tetragonal Mg-Pt-In compound Mg₁₂PtIn₃ (P4/mmm) was studied in DFT-r2SCAN, where its formation energy per atom equals -0.2 eV atom⁻¹.

Within DFT-r2SCAN, Ti5Ta2Rh (Fmm2) is found to have an ε_2 at 3 eV excluding the intraband (Drude) term of 16 and an ε_2 at 5 eV excluding the intraband (Drude) term of 9.9.

Within DFT-r2SCAN, rhombohedral calcium zirconium tantalum nitride Ca₄Zr₃TaN₈ (R-3m) is found to have a C_abs/V of a small sphere in water (400–700 nm) of 3.7 μm²/μm³ and a C_abs/V of a small sphere in water (700–1350 nm) of 16 μm²/μm³.

Within DFT-r2SCAN, 99Ru Mössbauer spectroscopy of hexagonal Sc-Ni-Ru-In compound Sc₃NiRu₂In₃ (P-62m) is found to have a Ru Mössbauer shift δ (w.r.t. Ru metal) of -0.18 mm/s, an e²qQ for Ru of 0.33 mm/s, a principal EFG component V_zz at the Ru site of 4.31 ×10²¹ V/m² and a Ru-site field-gradient asymmetry parameter of 0.00.

trigonal calcium magnesium antimonide CaMg₅Sb₄ (P-3m1) was studied in r2SCAN+rVV10, where its electron band mass equals 0.33 m₀.

rhombohedral cesium calcium bromide Cs₄CaBr₆ (R-3c) was studied in r2SCAN+rVV10, where its nearest-neighbour Ca–Br distance equals 2.91 Å and its nearest-neighbour Cs–Br distance equals 3.53 Å.

Within DFT-r2SCAN, ScPd2Au (P4/mmm) is found to have a g(E_F) of 0.19 per eV per atom.

tetragonal Sc-Mg-Hf-Fe compound ScMgHfFe (P4mm) was studied in DFT-r2SCAN, where its principal EFG component V_zz at the Fe site equals 1.67 ×10²¹ V/m² and its Fe-site field-gradient asymmetry parameter equals 0.00.

ScMgIr4 (F-43m) was studied in DFT-r2SCAN, where its real part of the dielectric constant at a wavelength of 633 nm equals 1.4 and its imaginary part of the dielectric constant at a wavelength of 633 nm equals 50.

Within r2SCAN+rVV10, hexagonal cesium gadolinium sulfide CsGdS₂ (P6₃/mmc) is found to have a hull distance of 0.0 meV per atom, a cohesion energy of 4.95 eV atom⁻¹ and a theoretical density of 5.03 g/cc.

Within r2SCAN+U, trigonal sodium yttrium plutonium chloride NaYPuCl₆ (P-31c) is found to have a hull distance of 21 meV per atom and a theoretical density of 3.65 g/cc.

Within r2SCAN shifted to the HSE06 gap, monoclinic Ba₂Te₃O₁₀ (C2/m) is found to have a RI at 589 nm (along b) of 2.14, a RI at 589 nm (45° from the c axis) of 2.16 and a 589 nm refractive index along an indicatrix axis inclined at 24° to a of 2.17.